Computed values

Cu(111) (clean surface), reaction CoCp(CO)2 → Co(C5H5)(CO)* + CO* (CoCp(CO)2 = dicarbonyl(cyclopentadienyl)cobalt) at a full inhibitor layer of butanethiol (bound by BuSH → C4H9S* + ½ H2; 6.1 per nm²), less one molecule per cell,, simulation cell cross-section 1.48 nm²; rev-vdW-DF2//r²SCAN+rVV10 (remark: not checked against measurements; the top may be a constrained point on the way into the layer); transition-state energy (relative to the separated reactants) 1.42 eV; activation barrier (from the adsorbed state) 1.84 eV; shift of the transition-state energy by the inhibitor (inhibited less uninhibited surface, each at its best site) 2.02 eV
a-HfO₂ (6.7 OH/nm²), HfCl4 adsorbed on a full inhibitor layer of pivalic acid (bound by tBuCOOH + OH* → C5H9O2* + H2O; 3.3 per nm²), less one molecule per cell,, simulation cell cross-section 1.19 nm²; r²SCAN+rVV10 (remark: not checked against measurements; includes a rearrangement of the surface; one patch of a glass that a learned potential made); molecular adsorption energy (negative if bound) -1.94 eV
bare W(110), reaction Zr(NMe2)4 → Zr(NMe2)3* + NMe2* (Zr(NMe2)4 = tetrakis(dimethylamido)zirconium) at a full inhibitor layer of butanethiol (bound by BuSH → C4H9S* + ½ H2; 6.1 per nm²), less one molecule per cell,, 1.48 nm² cell, gas at 10 Pa; transition-state theory on r²SCAN+rVV10 (remark: not checked against measurements; a surface atom is drawn up, over an unknown barrier; from a constrained structure, not a true saddle; the reference layer relaxed to a lower form; with estimated vibrations); log10 of the prefactor of the reaction from the adsorbed state in s⁻¹ (250 °C) 8.4; log10 of the rate constant of the reaction from the adsorbed state in s⁻¹ (250 °C) -43.5
Ru(0001) (clean surface), reaction C7H18NSi* + H2O → SiMe3(NEt2) + OH* at a full inhibitor layer of (diethylamino)trimethylsilane (bound by SiMe3(NEt2) → SiC7H18N* + ½ H2; 1.9 per nm²), 1.57 nm² surface unit cell, gas-phase pressure of 10 Pa; transition-state theory on optB88-vdW//r²SCAN+rVV10 (remark: r2SCAN+rVV10 missed its lab check on layers' densities and losses); log10 of the reverse rate constant in s⁻¹ (250 °C) -0.3; log10 of the reaction probability per collision (250 °C) -9.1